Calculated properties

Task: estimate the DD-PBE0 + transition-state theory with r2SCAN prefactors result for hydrogen interstitial in low-density a-InGaZnO<sub>4</sub> with a density of 5.24 g cm⁻³ (mean of the samples) (remark: a learned potential made the glass; the activation energy is too high, to judge by measurements).
Answer: Arrhenius activation energy of the defect diffusivity (q = +1, 100–400 °C) 1.25 eV